Calculated properties

HSE run on thallium scandium fluoride TlScF₆ in #148 finished: theoretical direct gap E_g,dir = 6.312 eV
MS-B86bl run on YGaSi2 in P4/mmm, on the lattice of YGaAl2 (remark: doubtful) finished: average electron speed at the Fermi level = 7.178 10⁵ m/s